freestanding (101)-oriented tetragonal Hf0.5Zr0.5O2 (P42/nmc) thin film with a thickness of 3 cation layers, clean slab, Hf and Zr on alternating planes, indexed to a 3.6 × 3.6 × 5.2 Å bulk cell / r2SCAN+rVV10 (remark: the same calculation in HSE06 missed its lab check; it may have no barrier to the lower form; only metastable; the k-mesh can miss a band edge) / bulk-referenced ionization potential on the side with the higher vacuum level: 7.68 eV / ionization energy (IE) from the bulk VBM to the lower of the two faces' vacuum levels: 7.64 eV
isolated slab with 8 metal-atom layers built from bulk ferroelectric Pca21 ZrO2 in the (011) orientation, NH-for-O substitution on both sides, 1 per side per 38 Å² cell, polar c-axis, sides named by the as-cut polarization direction / one-shot HSE06 on r2SCAN+rVV10 orbitals and geometries (remark: not checked against measurements; the film left that phase as it relaxed, and what it became depends on the search; sensitive to the arrangement of H; the k-mesh can miss a band edge) / ionization potential E_vac − E_VBM at the positively polarized surface: 6.10 eV / ionization potential of the negatively polarized surface: 6.10 eV / electron affinity of the positive polar surface: 1.32 eV / electron affinity of the negative polar surface: 1.32 eV / computed band gap (counting any surface states): 4.77 eV